Sr5Si2N6 (space group C2/c) | r2SCAN meta-GGA | C46: -9.3 GPa
Cs2ScBr5 (space group I4mm, #107) | HSE06 hybrid DFT | computed band gap E_g: 4.83 eV